| Compound | Case | Theory | Remark | Result |
|---|---|---|---|---|
| the reaction Rh(acac)(cod)* → Rh(cyclo[CCH2CH2CHCHCH2CH2CH])(acac)* + H* on Rh(211) precovered with 1.1 acac per nm² | 1.78 nm² cell, acac: acetylacetonate, cod: 1,5-cyclooctadiene | harmonic transition-state theory on r2SCAN+rVV10//rev-vdW-DF2 | the same calculation in rev-vdW-DF2 missed its lab check on clean surfaces' barriers; the slab's lower magnetic state isn't used; may be too fast, as any rise to the separated fragments isn't counted | log10 of the forward rate constant in s⁻¹ (200 °C) 10.8; log10 of the forward rate constant in s⁻¹ (300 °C) 11.2; log10 of the forward rate constant in s⁻¹ (400 °C) 11.5; log10 of the reaction probability per collision from the gas (300 °C, if the layer doesn't block it) 0.0 |
| reaction N2H4* → 2 NH2* on Ru(0001) precovered with 1.3 dmpd per nm² | 1.59 nm² cell, dmpd: 2,4-dimethylpentadienyl | harmonic transition-state theory on RPBE//rev-vdW-DF2 | - | log10 of the forward rate constant in s⁻¹ (200 °C) 11.2; log10 of the forward rate constant in s⁻¹ (300 °C) 11.5; log10 of the forward rate constant in s⁻¹ (400 °C) 11.8; log10 of the backward rate constant in s⁻¹ (300 °C, per site at unit coverages) -4.1 |